Calculated properties

GGA-PBEsol run on BaSrScTaO6 (No. 216) finished: mean electronic dielectric constant ε∞ = 4.890, static refractive index n(0) averaged over directions = 2.211, double refraction (ne − no) = 0.000
optB88-vdW run on (10-10)-oriented alpha-sodium disulfide surface, film 4.4 angstroms in thickness finished: conduction band minimum below the vacuum level = 2.32 eV
GGA-PBEsol run on (1 0 0)-oriented KLaTi2O6 surface (No. 121), film 5.5 angstroms in thickness finished: conduction band minimum below the vacuum level = 2.00 eV
PBE+D3(BJ) run on Sb4SeTe5 (No. 10), nanosheet, 2 layers thick (remark: doubtful) finished: cleavage energy = 0.44 J/m2